DFT results

crystal & symmetry & case & theory & remark & frequency of resonant phonon scattering [THz] \\
\hline
cubic AsGa & - & Bi-on-As substitution, electrically neutral & HSE06 (partly with r2SCAN force constants) + T-matrix & not checked against measurements & 1.7 \\
α-GaN & - & Er-on-Ga substitution, electrically neutral & PBEsol (partly with r2SCAN force constants) + T-matrix & not checked against measurements; from a small supercell, whose images affect the defect strongly & 2.5 \\
BN & F-43m & interstitial Ni, charge +2, 2 unpaired electrons & r2SCAN + T-matrix & not checked against measurements; the defect's scattering is probably a little low; a weak resonance can come from the cell's size; leaves out scattering by the defect's spin or reorientation; rough, as a distortion around the defect is nearly unstable & 4.9 \\
zinc-blende AsIn & F$\bar{4}$3m, no. 216 & P-on-As substitution, electrically neutral & HSE06 (partly with r2SCAN force constants) + T-matrix & not checked against measurements & 2.4 \\
cubic diamond (C) & - & F on a lattice site, in the q = +1 charge state & PBEsol (partly with r2SCAN force constants) + T-matrix & not checked against measurements; from a small supercell, whose images affect the defect strongly & 6.6 \\
cubic BP & - & Cr-on-B substitution, net charge: +1, number of unpaired electrons: 2 & r2SCAN + T-matrix & not checked against measurements; leaves out scattering by the defect's spin or reorientation & 4.1 \\
Ge-I & - & interstitial P atom, in the q = +1 charge state & HSE06 (partly with r2SCAN force constants) + T-matrix & not checked against measurements; from a small supercell, whose images affect the defect strongly & 1.1 \\
AlSb & F-43m & Si on Sb's site, charge -1 & HSE06 (partly with r2SCAN force constants) + T-matrix & not checked against measurements; the defect's scattering is probably a little low; a weak resonance can come from the cell's size & 3.2 \\